Calculated properties

Formula & System & Theory & Remark & Result \\
\hline
bare NiSi (010) substrate (Pnma axes, b < a, c) & surface Si atom (bonded to 4 Ni and Si, and to C of the adsorbate; 0.1 Å above the adsorbate-free surface's top heavy atom) beside adsorbed MgCp2 (with a ligand detached from its metal), surface coverage 0.89 nm⁻² & r2SCAN+rVV10 & the thin slab distorts; the surface is metastable, as it has a lower form; partly dissociated, with a bond stretched by over 18%; at best metastable, as a reacted form is lower & minimum Si–Ni bond length 2.29 Å; length of the longest silicon–nickel bond 2.43 Å; r(Si-Si) 2.52 Å; d(Si–C_ads) 2.00 Å \\
Pbca Hf$_{0.5}$Zr$_{0.5}$O$_2$ with 3.12% Sr cation-site substitution, 1.56% compensating O-site vacancies and 1.56% uncompensated O-site vacancies & σ = 0, single SQS configuration, Zr$_{16}$Hf$_{15}$SrO$_{62}$ & r2SCAN+rVV10 & - & average QTAIM atomic charge of Sr 1.60 e; average QTAIM atomic charge of Hf 2.72 e; average QTAIM atomic charge of Zr 2.62 e; average QTAIM atomic charge of O -1.36 e \\